Task: estimate the PBEsol + Boltzmann transport with a constant mean free path result for Zr5SiSb3 (space group P63/mcm) (r2SCAN structure) (remark: the same calculation in r2SCAN missed its lab check).
Answer: 295 K ordinary Hall coeff. (low field, B along a, − for electrons, + for holes) -19.3 ×10⁻¹⁰ m³/C, low-field ordinary Hall coefficient R_H at 295 K for B ∥ c -1.78 ×10⁻¹⁰ m³/C and orientationally averaged weak-field ordinary Hall coefficient at 295 K -13.4 ×10⁻¹⁰ m³/C